Al2NP (R3m) by DFT-PBE (remark: without LO-TO splitting) -> maximum zone-center phonon frequency (no LO-TO splitting) 628 1/cm